Calculated properties

Within r2SCAN meta-GGA, B$_\text{Ge}$-B$_\text{Ge}$ in Ge-I is found to have a lowest energy found relative to the nearest pair (charge -2, 4.01 Å apart) of -0.34 eV, a lowest energy found relative to the nearest pair (charge -2, 4.71 Å apart) of -0.50 eV and a lowest energy found relative to the nearest pair (charge -2, 5.68 Å apart) of -0.51 eV. Be$_\text{Ga}$-Si$_\text{Ga}$ in beta-Ga$_{2}$O$_{3}$ was studied in r2SCAN meta-GGA, where its lowest energy found relative to the nearest pair (charge 0, 4.34 Å apart) equals 0.04 eV. Within r2SCAN meta-GGA, S on N's site next to Si on Al's site in wurtzite AlN (P63mc) is found to have a lowest energy found relative to the nearest pair (charge +2, 3.08 Å apart) of 0.02 eV, a lowest energy found relative to the nearest pair (charge +2, 3.64 Å apart) of -0.20 eV and a lowest energy found relative to the nearest pair (charge +2, 4.37 Å apart) of -0.31 eV. Within r2SCAN meta-GGA, Ca$_\text{Zr}$-Ti$_\text{Zr}$ in m-ZrO$_{2}$ is found to have a lowest energy found relative to the nearest pair (charge -2, 4.56 Å apart) of 0.25 eV.